GGA-PBE run on LaBi, slab cut parallel to the (001) plane, approximately 10 Å thick, with Y on the outermost La sites finished: calculated band gap = 0.00 eV
PET-OMat-S (machine-learned potential) run on Sn3SiGeC3(11-20) slab in R3m, film 3.6 angstroms in thickness finished: surface energy = 0.48 J/m2
r2SCAN+D3(BJ) run on GeAsSe, Ga substituting for Ge (site 2 of 2) in a sheet, 1 in 8 finished: largest spin moment on one atom = 0.058 μB
GGA-PBEsol run on TaW3Ag(010) slab in Cm, film 9.1 angstroms in thickness finished: surface energy = 2.71 J/m2
r²SCAN run on CaMg2Bi2 in P-3m1, Sb substituting for Bi, 1 in 12 finished: substitution energy = -0.43 eV
GGA-PBE run on orthorhombic Ba2LaCu3O7, N incorporated on the O sublattice (NO) (site 4 of 4), 1 of 14 replaced (remark: doubtful) finished: density of states within about 0.4 eV of the Fermi level = 0.450 states/eV per atom
DFT-LDA run on wurtzite AlP(10-10) slab, film 10.0 angstroms in thickness finished: ionization potential = 5.84 eV
DFT-LDA run on ordered Sn0.25Ge0.75Te0.25Se0.75 in Pm finished: volume = 24.0 Å³/atom
GGA-PBEsol run on costibite CoSbS(100) slab in Pmn21, film 7.2 angstroms in thickness finished: surface energy = 1.27 J/m2
GGA-PBEsol run on FeNiB2(010) slab in Amm2, film 7.1 angstroms in thickness finished: magnetic moment = 0.30 μB/atom
HSE run on HfZrTiSiO8 in Imm2 finished: calculated band gap = 3.83 eV
GGA-PBEsol run on RbSn2AsBr2 in P-6m2, Te incorporated on the Br sublattice (TeBr), 1 of 8 replaced (remark: doubtful) finished: substitution energy = 1.46 eV
HSE06@PBE run on ordered ZnS0.5Se0.5 in P3m1, neutral S monovacancy (VS) (site 1 of 2), simulation box of 32 atoms finished: calculated widest gap near the Fermi level = 2.284 eV, calculated gap between filled and empty levels = 2.284 eV
LAK run on Ba2SrTi3O9 in Cmmm (remark: doubtful: it includes the strain energy of another functional's geometry) finished: formation energy = -3.47 eV/atom
RPBE run on β-Ag2Te(001) slab in P21/c, film 7.7 angstroms in thickness finished: ionization potential = 4.26 eV
GLLB-SC run on ZrGeTe4 in Cmc21, isolated sheet, number of layers: 1 finished: electron effective mass = 0.49 m_e
MACE-MPA-0 (machine-learned potential) run on Zn2SO in P4/mmm finished: shear modulus (Hill average) = 49.75 GPa, Young's modulus (Hill average) = 127.3 GPa, elastic constant C11 = 182.6 GPa, elastic constant C12 = 49.72 GPa, elastic constant C13 = 56.80 GPa, elastic constant C33 = 173.4 GPa
GGA-PBE run on TiMoC in P3m1 finished: density of states within about 0.2 eV of the Fermi level = 0.625 states/eV per atom, mean Fermi velocity = 1.985 10⁵ m/s, elastic constant C11 = 399.2 GPa, elastic constant C12 = 149.8 GPa, elastic constant C13 = 114.8 GPa, elastic constant C33 = 396.7 GPa
revTPSS run on TaNb3P3N in Pm (remark: doubtful: it includes the strain energy of another functional's geometry) finished: formation energy = -0.92 eV/atom
PBE0@PBE run on TlI in Fm-3m, (110) surface, 15.1 Å film finished: electron affinity = 2.46 eV [experimental value: TlI (Cmcm): electron affinity = 3 eV]
r2SCAN+D3(BJ) run on SnGeS4 in P3m1 finished: lattice constant a = 3.535 Å, lattice constant c = 11.82 Å
PBE+D3(BJ) run on TaNbSe2Te2 in Cm, sheet, 2 layers finished: density of states within about 0.2 eV of the Fermi level = 0.834 states/eV per atom
r²SCAN run on ScAg, (110) film, about 7 Å thick finished: work function = 3.61 eV
WC run on PbMg2I3Br3 in Pm (remark: doubtful: it includes the strain energy of another functional's geometry) finished: energy of mixing from PbMg2I6 and PbMg2Br6 in the R3m structure = 6.698 meV/atom
GGA-PBEsol run on tetragonal WSi2(110) slab, film 11.3 angstroms in thickness finished: density of states within about 0.2 eV of the Fermi level = 0.474 states/eV per atom
r²SCAN run on rhombohedral GeTe(11-20) slab, film 8.4 angstroms in thickness finished: mean distance to the nearest neighbour = 2.758 Å, distance between the film's outermost nuclei = 6.402 Å, shortest distance between two atoms = 2.739 Å
GGA-PBEsol run on Y2ClF(11-20) slab in R3m, film 7.4 angstroms in thickness (remark: doubtful: it includes the strain energy of another functional's geometry) finished: surface energy = 0.64 J/m2
DFT-LDA run on CoNi4Al3Si2 in Amm2 finished: magnetic moment = 0.00 μB/atom
r²SCAN run on NbSiC2(10-10) slab in P63mc, film 13.7 angstroms in thickness finished: density of states within about 0.2 eV of the Fermi level = 0.319 states/eV per atom
GGA-PBE run on WTiIr2O8 in Immm, neutral Ir monovacancy (VIr), simulation box of 24 atoms finished: density of states within about 0.4 eV of the Fermi level = 0.368 states/eV per atom
GGA-PBE run on Ga3AlAs4 in Amm2, Ge substituting for Al, 1 in 4 (remark: doubtful) finished: substitution energy = 1.45 eV
GGA-PBE run on ordered In0.5Ga0.5N in R3m, Sn incorporated on the In sublattice (SnIn), 1 of 7 replaced (remark: doubtful: it includes the strain energy of another functional's geometry) finished: substitution energy = 0.64 eV